We ran ωB97M-V/SMD//B3LYP-D4 on the wet acid-etch step hydrolysing the Sn-O bond of Sn(OH)3-OSi(OH)3, a cluster model of Sn silicate, with H3O⁺ in water (3 further explicit waters, etchant at 1 mol/L, hydrolysis) (remark: this method missed its lab check; includes the metal's uptake of water; the metal may hold too few waters; forms with a further bridge, which can be much lower, were left out) and found that its G(product complex) − G(separated reactants) at 25 °C is -25.7 kJ mol⁻¹.
When the aqueous cleavage of the Si-Si bond of SiF3-Si(SiH3)2GeH3 (a cluster model of SiGe) by HF2⁻ (3 further explicit waters, etchant at 1 mol/L, associative path) is calculated with ωB97M-V/C-PCM//B3LYP-D4 (remark: this method missed its lab check), the G(product complex) − G(separated reactants) at 25 °C is -133.6 kJ mol⁻¹.
When the Si-O bond cleavage of cluster Si(CH2OH)(OH)2-OSiH3 (modelling a low-k film or a silane monolayer) by aqueous HF (3 further explicit waters, etchant at 1 mol/L, associative path) is calculated with PBE0-D3(BJ)/SMD//B3LYP-D4 (remark: this method missed its lab check), the G(product complex) − G(separated reactants) at 25 °C is 8.1 kJ mol⁻¹.
We ran ωB97M-V/SMD//B3LYP-D4 on the aqueous cleavage of the Ge-Si bond of GeH2(OH)-SiH3 (a cluster model of SiGe) by NH2O⁻ (3 further explicit waters, etchant at 1 mol/L, associative path) (remark: this method missed its lab check) and found that its G(product complex) − G(separated reactants) at 25 °C is -13.1 kJ mol⁻¹.
When the splitting of the silicon model compound Si(OH)3-SiF3 at the Si-Si bond by the HF2⁻ anion in water (3 further explicit waters, etchant at 1 mol/L, associative path) is calculated with PBE0-D3(BJ)/SMD//B3LYP-D4 (remark: this method missed its lab check), the G(product complex) − G(separated reactants) at 25 °C is -95.9 kJ mol⁻¹.
We ran LC-ωPBE-D3(BJ)/SMD//B3LYP-D4 on the splitting of the silicon model compound SiH(OH)2-SiH3 at the Si-Si bond by the NH2O⁻ anion in water (3 further explicit waters, etchant at 1 mol/L, associative path) (remark: this method missed its lab check) and found that its G(product complex) − G(separated reactants) at 25 °C is -110.4 kJ mol⁻¹.
We ran PBE0-D3(BJ)/SMD//B3LYP-D4 on the reaction of H3O⁺(aq) with the SiO2 model cluster Si(OH)F2-OSiH3 that hydrolyzes the Si–O bond (4 further explicit waters, etchant at 1 mol/L, associative path) (remark: this method missed its lab check; probably too high, as the hydronium must stay beside the bond) and found that its G(product complex) − G(separated reactants) at 25 °C is 33.9 kJ mol⁻¹.
We ran PBE0-D3(BJ)/SMD//B3LYP-D4 on the aqueous cleavage of the Si-Si bond of Si(NH2)3-SiH3 (a cluster model of silicon-rich nitride) by F⁻ (3 further explicit waters, etchant at 1 mol/L, associative path) (remark: this method missed its lab check) and found that its G(product complex) − G(separated reactants) at 25 °C is -47.1 kJ mol⁻¹.
We ran PBE0-D3(BJ)/SMD//B3LYP-D4 on the aqueous cleavage of the Si-N bond of SiF3-NHSi(OH)3 (a cluster model of silicon nitride) by water (3 further explicit waters, in pure water, associative path) (remark: this method missed its lab check) and found that its G(product complex) − G(separated reactants) at 25 °C is -53.2 kJ mol⁻¹.
When the aqueous cleavage of the Si-B bond of SiH2(OH)-BH3⁻ (a cluster model of boron-doped silicon) by F⁻ with NH4⁺ (3 further explicit waters, etchant at 1 mol/L, its parts already together, direct path with no adduct) is calculated with ωB97M-V/C-PCM//B3LYP-D4 (remark: this method missed its lab check), the G(product complex) − G(separated reactants) at 25 °C is -68.0 kJ mol⁻¹.
When the aqueous-phase attack of the HF2⁻ ion that cleaves the Si–N bond of Si(OH)3-NH2 (a cluster representing silicon nitride) (1 further explicit water, etchant at 1 mol/L, associative path) is calculated with DLPNO-CCSD(T)/CBS//B3LYP-D4 plus ωB97M-V/SMD solvation (remark: this method missed its lab check; with so few waters the separated reactants lie too high, so the etchant seems too reactive), the G(product complex) − G(separated reactants) at 25 °C is -44.3 kJ mol⁻¹.
When the aqueous oxidation of the Ge-Si bond of GeH(OH)2-SiH3 (a cluster model of SiGe) by H2SO5 (3 further explicit waters, etchant at 1 mol/L, its parts already together, multistep oxidation) is calculated with PBE0-D3(BJ)/SMD//B3LYP-D4 (remark: this method missed its lab check), the G(product complex) − G(separated reactants) at 25 °C is -441.2 kJ mol⁻¹.
We ran ωB97M-V/SMD//B3LYP-D4 on the aqueous cleavage of the Si-C bond of SiF3-CH=CH2 (a cluster model of a low-k film, as made or after a plasma) by water (3 further explicit waters, in pure water, associative path) (remark: this method missed its lab check) and found that its G(product complex) − G(separated reactants) at 25 °C is -73.1 kJ mol⁻¹.
We ran DLPNO-CCSD(T)/CBS//B3LYP-D4 plus ωB97M-V/SMD solvation on the aqueous cleavage of the Si-N bond of SiCl(OH)2-NHSiH3 (a cluster model of nitride with leftover Cl) by F⁻ (3 further explicit waters, etchant at 1 mol/L, associative path) (remark: this method missed its lab check) and found that its G(product complex) − G(separated reactants) at 25 °C is -34.7 kJ mol⁻¹.
We ran ωB97M-V/C-PCM//B3LYP-D4 on the aqueous cleavage of the Si-B bond of Si(OH)3-BH3⁻ (a cluster model of boron-doped silicon) by F⁻ (3 further explicit waters, etchant at 1 mol/L, dissociative path) (remark: this method missed its lab check; continuum solvation is poor at so high a charge) and found that its G(product complex) − G(separated reactants) at 25 °C is -76.1 kJ mol⁻¹.
When the aqueous cleavage of the Si-H bond of SiH(OH)2-H by OH⁻ (3 further explicit waters, etchant at 1 mol/L, associative path) is calculated with r2SCAN-D4/SMD//B3LYP-D4 (remark: this method missed its lab check), the G(product complex) − G(separated reactants) at 25 °C is -107.7 kJ mol⁻¹.